With r2SCAN on HSE06 geometries, we obtain for Re on Si's site in diamond cubic Si in Fd-3m (charge 0, spin 1/2, about D2d symmetry, nucleus: Si with 4 Si at 2.35 to 2.36 Å, 4.52 Å from the atom with the most spin, mean of 4 alike) (remark: a mean over unlike nuclei or directions; the isotropic part lacks core polarization) a Fermi-contact hyperfine coupling a for silicon-29 of 1.43 MHz and a silicon-29 dipolar hyperfine coupling constant (A∥ − A_iso)/2 of -0.18 MHz.